DFT results

r²SCAN gives an O atom (bonded to 2 Ga and 1 Zn at 1.82 to 1.94 Å) in a-InGaZnO (In:Ga:Zn = 3:1:2) (defect-free, melt-quenched sample 1) (remark: such values missed their lab check; a learned potential made the glass) a quadrupole coupling C_Q of ¹⁷O of 5.90 MHz and a field-gradient asymmetry η of 0.55. HSE06 predicts that O on N's site next to a vacancy of Ga in wurtzite GaN [P63mc] (charge +1, spin 3/2, about Cs symmetry, nucleus: N with 4 Ga at 1.94 to 1.96 Å, 2.98 Å from the atom with the most spin, mean of 2 alike) (remark: a state with opposed spins is lower; the ground state is unsure) has an isotropic ¹⁴N hyperfine coupling a of 1.67 MHz, an axial ¹⁴N hyperfine coupling b (A∥ = a + 2b) of 0.82 MHz, a quadrupole coupling eQVzz/h of ¹⁴N of 0.13 MHz, a field-gradient asymmetry η of 0.77, a net spin on the atom (in its Voronoi cell) of 0.043 electrons and a net s spin on the atom (in its PAW sphere) of 0.002 electrons. HSE06 predicts that B incorporated on the Si sublattice in 4H-SiC (lowest-energy structure taken separately for each charge) (remark: not checked against measurements) has a transition level above the valence band top at a hydrostatic volume change of -1.5% (0/-1) of 0.284 eV, a transition level above the valence band top at a hydrostatic volume change of +1.5% (0/-1) of 0.371 eV, a transition level above the valence band top at +2% biaxial strain in the (001) plane (0/-1) of 0.400 eV, a transition level above the valence band top at -1% strain under uniaxial stress along [100] in the most favourable orientation (0/-1) of 0.250 eV and a transition level above the valence band top at +1% strain under uniaxial stress along [100] in the most favourable orientation (0/-1) of 0.333 eV. LAK on r2SCAN geometries predicts that an O atom (bonded to 2 In and 1 Ga; 3.24 Å from the defect) at an O vacancy (charge 0; the missing O was bonded to 2 In and 1 Zn; nearest metals In at 2.1 Å, In at 2.2 Å, Zn at 2.5 Å, Zn at 2.8 Å and Zn at 3.6 Å) in amorphous InGaZnO4 with a low mass density of 4.75 g cm⁻³ (remark: such values missed their lab check; a learned potential made the glass) has a quadrupole coupling C_Q of ¹⁷O of 5.57 MHz. HSE06 on r2SCAN+rVV10 geometries gives 8L WS2 (AbA BcB CaC AbA BcB CaC AbA BcB stacking) (stacking sequence read from the bottom up, capital letters denote anions) (remark: not checked against measurements) a mean electrostatic potential at layer 2's atoms minus layer 1's (from the bottom) of -41.8 mV, a mean electrostatic potential at layer 3's atoms minus layer 2's (from the bottom) of -49.1 mV, a mean electrostatic potential at layer 4's atoms minus layer 3's (from the bottom) of -49.6 mV, a mean electrostatic potential at layer 5's atoms minus layer 4's (from the bottom) of -49.7 mV, a mean electrostatic potential at layer 6's atoms minus layer 5's (from the bottom) of -49.7 mV and a mean electrostatic potential at layer 7's atoms minus layer 6's (from the bottom) of -49.6 mV. PBEsol gives B2 AlSc [Pm-3m] a lattice constant a of 3.3449 Å. In the lab, it shows a = 3.45 Å (CsCl type, 298 K). r2SCAN-D4//ωB97X-D3(BJ) predicts that the reaction TaCl2Br2(g) → TaClBr2(g) + Cl(g) (remark: not checked against measurements; a ground state's spin is unsure) has a bond dissociation energy at 0 K of 4.55 eV. r2SCAN on r2SCAN+rVV10 geometries gives a C atom (in C6H16NSi; bonded to H, N and 2 C; one of 2 alike) of reacted SiH3(NiPr2) (split into C6H16NSi (on O) and H (on Mo)) on Mo(110) with one threefold-site O atom per two top-layer Mo atoms (2×1 periodicity) (at a coverage of 0.89/nm²) (remark: other products may be lower) a Bader charge of C (ground state) of 0.41 e. transition-state theory on HSE06-D3(BJ)//r2SCAN+rVV10 gives bis(cyclopentadienyl)dimethylhafnium adsorbed on a full inhibitor layer of butylphosphonic acid (bound by BuPO3H2 + OH* → PC4H10O3* + H2O; 3.4 per nm²) on amorphous SiO2 with 4.1 OH per 100 Å² of surface (supercell area of 1.45 nm²) (remark: not checked against measurements; one patch of a glass that a learned potential made; the slab has a lower form; with estimated vibrations) a Arrhenius activation energy of molecular desorption (250 °C) of 0.63 eV, a log10 of the rate constant of molecular desorption in s⁻¹ (150 °C) of 10.3, a log10 of the rate constant of molecular desorption in s⁻¹ (250 °C) of 11.7 and a log10 of the rate constant of molecular desorption in s⁻¹ (350 °C) of 12.7. optB86b-vdW on r2SCAN geometries gives Co incorporated on the Ti sublattice in Al3Ti [I4/mmm] (chemical potentials bounded by the elemental phases or spontaneous vacancy formation, competing compounds not considered) (remark: not checked against measurements) a solution energy (Ti-rich, Co from bulk Co) of 1.32 eV and a solution energy (Al-rich, Co from bulk Co) of -0.29 eV. PBEsol (partly with r2SCAN force constants) + T-matrix and Boltzmann transport gives Pt incorporated on the Mg sublattice in MgO [Fm-3m] (charge q = 0, 2S = 2, n_def = 1×10²⁰ cm⁻³) (remark: the same calculation in r2SCAN missed its lab check; leaves out scattering by the defect's spin or reorientation) a lattice thermal conductivity at 200 K of 50.4 W/(m K), a lattice thermal conductivity at 400 K of 29.4 W/(m K) and a lattice thermal conductivity at 600 K of 19.7 W/(m K). HSE06 predicts that the N adatom adsorbed above the outer S atomic plane of free-standing monolayer Janus 2H-MoSSe (remark: the same atoms are lower as another defect; not checked against measurements) has a formation energy when neutral (from N2 gas) of 4.01 eV. rev-vdW-DF2 predicts that the reaction Ir(hfac)(CO)2* + O* → Ir(CF3C(O)CC(CF3)O)(CO)2* + OH* on Ir(111) (hfac: hexafluoroacetylacetonate) (remark: this method puts whole depositions too far uphill) has a reaction energy (each species adsorbed separately) of 0.16 eV. r2SCAN+rVV10 gives tricarbonyl(2,3-dimethylbutadiene)ruthenium adsorbed on bare (001) face of TiSi2 in the C54 structure (Strukturbericht notation) (supercell area of 1.57 nm²) (remark: the slab has a lower form) a change in the cell's dipole moment on adsorption (positive if its positive end points outward) of -0.05 e Å, a change in work function on adsorption of 0.04 eV, a zero-point correction to the adsorption energy of -0.04 eV and a harmonic entropy of adsorption (250 °C, 1 bar) of -263 J/(mol K). PBE0-D3(BJ)//ωB97X-D3(BJ) gives the reaction SeCl(NH2)(g) → SeCl(g) + NH2(g) (remark: not checked against measurements) a bond dissociation energy at 0 K of 2.58 eV. r2SCAN+rVV10 gives Zr-doped SrTiO3 perovskite (1 Zr replacing Ti per 4 f.u.) ((001) film coherently strained to SrMoO3, space group P1) (remark: not checked against measurements; for one orientation of the dopants) a strain energy relative to the stress-free cell of 5.0 meV per formula unit, a mean in-plane stress (positive if tensile) of 1.5 GPa and an imposed biaxial strain (positive if tensile) of 0.21 %.